Computed values

- Mo5W2(001) surface (space group C2/m, monoclinic), 10.3 Å thin film: DFT-PBEsol work function Φ 4.04 eV
- Ni2KSe2 (space group I4/mmm, tetragonal): DFT (LDA) density of states within about 0.2 eV of the Fermi energy 1.063 states/eV per atom
- Al4Sc2LuLaO12 (space group C2/m, monoclinic): DFT-PBE volume per atom 11.6 Å³ per atom
- AlInMgO4(11-20) surface (space group R3m, rhombohedral), 6.6 Å thin film: DFT-PBE electron affinity 4.03 eV